DFT results

Crystal & Space group & Case & Theory & Remark & Isotropic hyperfine coupling constant of ¹⁷⁷Hf [MHz] & Dipolar ¹⁷⁷Hf hyperfine coupling constant T (A∥ = a_iso + 2T) [MHz] \\
\hline
monoclinic hafnium dioxide & No. 14 & vanadium incorporated on the Hf sublattice, charge +2, spin 1/2, about C1 symmetry, nucleus: Hf with 7 O at 2.02 to 2.21 Å, 2.19 Å from the atom with the most spin & DD-PBE0 on HSE06 geometries & hardly checked against measurements for such a metal; a lower, rearranged state exists; the isotropic part lacks core polarization & -15.6 & -0.64 \\